Computed values

## Ca2SF2 in I4/mmm
r²SCAN results
formation energy: -3.43 eV per atom

## Mg2IrPtCu4 in I4/mmm
MS-B86bl results
formation energy: -0.23 eV per atom

## SrMgPd2Zn in I-4m2
DFT-LDA results
remark: doubtful: it includes the strain energy of another functional's geometry
formation energy: -0.54 eV per atom

## Ba₂CaS₄Sr in #10
r²SCAN results
formation energy: -2.43 eV per atom

## Sc2ZrN3 in I4/mmm
rVV10 results
remark: doubtful: it includes the strain energy of another functional's geometry
formation energy: -2.00 eV per atom

## F₆GaTl in #148
r2SCAN-L results
formation energy: -2.31 eV per atom

## η-Ti3N2 in R-3m
HSE results
formation energy: -1.62 eV per atom

## ZrMoSi in P-62m
MACE-MPA-0 (machine-learned potential) results
formation energy: -0.74 eV per atom